Computed values

VSi2 (vanadium disilicide) (P6222, No. 180), bound P–vacancy pair, with the vacancy on the Si site,, P next to 5 V and 9 Si | r2SCAN+rVV10 on rescaled r2SCAN geometries (remark: not checked against measurements) | interstitial P–vacancy binding energy without zero-point correction (positive = attractive): 6.48 eV | energy released when the vacancy captures an interstitial P atom (positive if exothermic, with r²SCAN zero-point correction): 6.50 eV